Simulation summary

- Al(CH3CH(CH2)CH3)2F surface species on the Al-terminated (10-11) facet of Ni2Al3: rev-vdW-DF2 (remark: this method missed its lab check on binding energies) Gibbs free energy change on adsorption (harmonic) at 200 °C and 10 Pa -0.72 eV, Gibbs free energy change on adsorption (harmonic) at 300 °C and 10 Pa -0.42 eV, Gibbs free energy change on adsorption (harmonic) at 400 °C and 10 Pa -0.13 eV
- cyclo-CH2CH2CH2CH2CHCH adsorbed on the Al/Ru-terminated RuAl(110) surface: rev-vdW-DF2 (remark: this method missed its lab check on binding energies) Gibbs free energy change on adsorption (harmonic) at 200 °C and 10 Pa -0.03 eV, Gibbs free energy change on adsorption (harmonic) at 300 °C and 10 Pa 0.23 eV, Gibbs free energy change on adsorption (harmonic) at 400 °C and 10 Pa 0.49 eV
- C2H2 adsorbed on Al/Cu-terminated η2-CuAl(001) (axes b < c < a): RPBE//rev-vdW-DF2 (remark: the same calculation in rev-vdW-DF2 missed its lab check on binding energies) Gibbs free energy change on adsorption (harmonic) at 200 °C and 10 Pa -0.37 eV, Gibbs free energy change on adsorption (harmonic) at 300 °C and 10 Pa -0.12 eV, Gibbs free energy change on adsorption (harmonic) at 400 °C and 10 Pa 0.13 eV
- Al(acac)Cl2 on the Al-terminated NiAl(100) surface, acac: acetylacetonate: r2SCAN+rVV10//rev-vdW-DF2 (remark: the same calculation in rev-vdW-DF2 missed its lab check on binding energies; an adsorbate has partly split) Gibbs free energy change on adsorption (harmonic) at 200 °C and 10 Pa -2.34 eV, Gibbs free energy change on adsorption (harmonic) at 300 °C and 10 Pa -2.02 eV, Gibbs free energy change on adsorption (harmonic) at 400 °C and 10 Pa -1.71 eV